DFT results

C interstitial (C_i) near the interface, nitrided SiO2 on 4H-SiC polar faces, 5.5 Å into the amorphous SiO2 from interface 1, the Si face, (0001), of 4H-SiC against nitrided SiO2, bonded to 1 O + 1 Si at charge +2, bonded to 1 O + 2 Si at charge -1 | HISS (remark: one site in one model; includes a wider rearrangement of the stack; the same calculation in HSE06 missed its lab check) | defect level (+2/0) above EV of 4H-SiC 0.79 eV